DFT results

reaction Sc(cyclo[C(CH2)CHCHCHCH])* → Sc* + cyclo[C(CH2)CHCHCHCH]* on Sc/Si-terminated ScSi(010) (axes c < a < b) by harmonic transition-state theory on RPBE//rev-vdW-DF2 → log10 of the forward rate constant in s⁻¹ (200 °C) -6.9, log10 of the forward rate constant in s⁻¹ (300 °C) -3.5, log10 of the forward rate constant in s⁻¹ (400 °C) -1.1, log10 of the backward rate constant in s⁻¹ (300 °C, per site at unit coverages) 6.1
amorphous indium gallium zinc oxide with an atomic ratio of In:Ga:Zn = 1:4:1, H atom (of a hydroxyl; nearest O at 1.002 and 1.67 Å; its O has Ga at 1.89 Å (which has 5 O), Ga at 1.90 Å (4 O)) at interstitial H (charge -1; as a hydroxyl; nearest metals Ga at 2.3 Å, Ga at 2.4 Å, Ga at 2.6 Å, Ga at 2.7 Å and Ga at 2.8 Å) by HSE06 on r2SCAN geometries (remark: such values missed their lab check, which had only other elements; a learned potential made the glass; metals trap two of the electrons, and in HSE06 such forms are almost never as stable as charge +1; includes a lasting rearrangement of the glass) → quadrupole coupling C_Q of ²H 0.187 MHz, field-gradient asymmetry η 0.12
bare Mo(110) slab, surface Mo atom (bonded to 10 Mo, and to N of the adsorbate; 0.1 Å above the adsorbate-free surface's top heavy atom; one of 3 alike) beside intact adsorbed NH, areal coverage of 0.89 per square nanometer by RPBE ΔSCF on r2SCAN+rVV10 geometries → core-level Mo 3d5/2 binding energy (from the Fermi level, calibrated to one measured line) 227.88 eV, core-level Mo 3d5/2 binding-energy shift (relative to the substrate's own line) -0.02 eV
Ru2Al3 (I4/mmm), free-standing 1.31 nm thick (110) film, 6 atomic layers, 300 K, current along [1-1-1] by r2SCAN (remark: not checked against measurements) → ballistic conductance per width 6.53 G₀/nm, ballistic conductance per cross-sectional area 0.388 ×10¹⁵ S/m², ratio to the bulk's ballistic conductance per area 1.19, ratio to the bulk's conductivity (at the same constant relaxation time) 0.824
H/Si(100)-(2×1) at 1 ML coverage (one H on each dimerized Si), band of the skeletal bend at C bonded to two C and O (mixed with the rock of CH3 bonded to C; antisymmetric Ir-O stretch of O bonded to C and Ir; the 2nd highest in wavenumber of 4 such; 6 modes per cell) at the reacting site after the step Si-H* + Ir(acac)3 → Si-Ir(acac)2* + Hacac, cell area 1.2 nm² by r2SCAN+rVV10 (remark: the product may have lower forms) → harmonic wavenumber of the band's lowest mode 642 cm-1, harmonic wavenumber of the band's highest mode 712 cm-1
hydroxylated wurtzite ZnO(0001), with 5.6 bridging OH per nm², Cl atom (bonded to Si; accepting an H bond from O) of intact adsorbed SiH2Cl2, coverage 0.92 per nm² by PBEsol ΔSCF on r2SCAN+rVV10 geometries (remark: not checked against measurements; the slab has an unscreened polarization field; at best metastable, as a reacted form is lower; a bond of the surface opens) → core-level Cl 2p3/2 binding-energy shift (relative to Cl bonded to Si in gaseous SiH2Cl2) -4.89 eV
Rh(hfac)(CO)₂* → Rh(CF₃C(O)CC(CF₃)O)(CO)₂* + H* on Rh(211) with 5.6 CH₃ nm⁻² preadsorbed, 1.78 nm² cell, hfac: hexafluoroacetylacetonate by harmonic transition-state theory on RPBE//rev-vdW-DF2 (remark: may be too fast, as any rise to the separated fragments isn't counted; the reactant is unbound in this method, so this means little) → log10 of the forward rate constant in s⁻¹ (200 °C) -3.2, log10 of the forward rate constant in s⁻¹ (300 °C) -0.5, log10 of the forward rate constant in s⁻¹ (400 °C) 1.4
bare amorphous Al2O3, etch step *AlBr + HBr(g) → *AlBr-Br + H (on 1 Br) (HBr splitting its H-Br bond; once the site has reacted with 1 HBr), at a site with one Al that starts bonded to O at 1.71, O at 1.79, O at 1.82 and Br at 2.27 Å, 1.11 nm² cell by rev-vdW-DF2//r2SCAN+rVV10 (remark: not checked against measurements; one patch of a glass that a learned potential made; other bonds change too) → energy of the same dissociation (from the separated reactants to its lowest product found, which may be bonded otherwise than in the equation) -0.35 eV
HfZrO4 (Cmmm), Sr on Zr's site by DD-RSH-CAM → transition level above valence band (+2/+1) 0.49 eV, transition level below conduction band (+2/+1) 6.04 eV, transition level above valence band (+1/-1) 1.37 eV, transition level below conduction band (+1/-1) 5.15 eV, transition level above valence band (-1/-2) 1.63 eV, transition level below conduction band (-1/-2) 4.89 eV
AlNTi₂ (P6₃/mmc), In substitutional on N (InN) by r2SCAN (remark: not checked against measurements) → solution energy (against bulk In and N2) 10.86 eV
α-quartz SiO2(0001) with 9.7 geminal silanols per nm², O atom (in a molecule with no bond to the surface; bonded to H and C; donating an H bond to O) of intact adsorbed acetic acid, coverage 0.70 per nm² by r2SCAN ΔSCF on r2SCAN+rVV10 geometries (remark: not checked against measurements) → core-level O 1s binding-energy shift (relative to O bonded to H and C in gaseous AcOH) -0.27 eV, initial-state part of the O 1s shift (relative to O bonded to H and C in gaseous AcOH) 0.82 eV, final-state (screening) part of the O 1s shift (relative to O bonded to H and C in gaseous AcOH) -1.09 eV
Bi adatom on bare AlN(101̄0) by HSE06//r2SCAN+rVV10 (remark: the same calculation in r2SCAN+rVV10 missed its lab check on barriers; assumes that the spin changes freely along the path) → hopping diffusion barrier in the easiest direction 0.621 eV, hopping diffusion barrier in the second easiest direction 1.395 eV
F-43m phase of GaP with Si-for-Ga substitution at 6.25% of the Ga positions (doping level 1.5×10²¹ cm⁻³), neutral dopants in a periodic supercell, undoped r2SCAN lattice parameters, without SOC by TASK on r2SCAN geometries (remark: the same calculation in HSE06 missed its lab check) → calculated change in the band gap (undoped host with as many electrons in jellium) -0.051 eV
pristine (001) facet of m-HfO₂, surface Hf atom (bonded to 6 O, and to Cl of the adsorbate; 1.2 Å below the adsorbate-free surface's top heavy atom) beside reacted SiCl4 (split into Cl3Si (on Hf and O) and Cl (on Hf)), areal coverage of 0.95 per square nanometer by HSE06 ΔSCF on r2SCAN+rVV10 geometries (remark: its lab check passed, but had no case like this; the surface is metastable, as it has a lower form; includes a rearrangement of the slab; other products may be lower; less sure for a transition metal in a compound) → core-level Hf 4f7/2 binding-energy shift (relative to the substrate's own line) 0.43 eV
rock-salt ZnO co-doped with 8.33 at.% Li and 8.33 at.% Y (cation basis), zero stress, one Zn₄₀Li₄Y₄O₄₈ special quasirandom structure (SQS) by r2SCAN (remark: not checked against measurements) → lattice constant a 4.318 Å
amorphous GaZnO_x (Ga/Zn = 2/1), O atom (neighbours Ga at 1.84 Å (which has 5 O), Zn at 1.90 Å (4 O), Zn at 1.93 Å (3 O)), sample 8, generated by quenching, no defect introduced, smeared by 1 eV, energy axis anchored to the peak position measured for ZnO by r2SCAN with a full core hole (remark: not checked against measurements; a learned potential made the glass) → peak cross-section of the O K-edge absorption (the only peak) 1.26 Mb